Computed values

Q: What does MACE-MPA-0 (machine-learned potential) give for Pt2PdNiSi4 (space group Pm)?
A: The volume is 14 Å³ per atom.

Task: estimate the DFT (PBEsol) result for trigonal Sb2AlP2As (space group P3m1, #156) (on the lattice of In2AlP2As).
Answer: density of states within about 0.2 eV of the Fermi level 0.381 states/eV per atom

Q: What does PET-OMAD-S+D3(BJ) (machine-learned potential) give for rhombohedral Zn2SeTe (space group R3m, #160) (remark: without LO-TO splitting)?
A: The top optical phonon is 224 cm⁻¹.

Task: estimate the HSE06@PBE result for monoclinic Zr2Se3S (space group Cm, #8) (-0.5% biaxial strain in the (100) plane).
Answer: computed band gap 0.8 eV